First-principles data

* Zr3GeO8 (P-43m): hybrid DFT (HSE06) G_Hill 101.1 GPa, polycrystalline Young's modulus (Hill) 266.0 GPa, Poisson's ratio (Hill) 0.316, speed of sound (longitudinal, polycrystalline) 7.834 km/s, v_t (polycrystal) 4.065 km/s, θ_D^el 614.1 K
* Sc-Pd-Au-Ag compound ScPdAuAg (I-4m2), Vac(Pd)^0, 32-atom cell: DFT (r2SCAN) average nearest-neighbor outward relaxation at the defect site -0.022 Å, maximum displacement of a host atom from its unrelaxed position 0.044 Å
* barium calcium cobalt oxide (BaCaCo2O5) (P4/mmm): hybrid DFT (HSE06) calculated band gap E_g 0.0 eV
* Ag-Sn compound Ag6Sn5 (C2/m): DFT (r2SCAN) density of states within about 0.4 eV of the Fermi energy 0.341 states/eV per atom